Computed values

Calculations on K$_{8}$SrCaW$_{4}$ReO$_{20}$(AsO$_{4}$) in P1 with derived from DFT (r2SCAN) yield an E$_{g}$ (r2SCAN starting point of G0W0) of 2.83 eV. With r2SCAN meta-GGA, we obtain for Zn$_{2}$PN$_{3}$ in Cmc2$_{1}$ a net spin moment of 0.00 μ_B/atom.